crystal & case & functional & ZPVE [eV] \\
\hline
gaseous nPrNH2⁺ & doublet, cation of: propylamine & ωB97X-D3(BJ) & 3.275 \\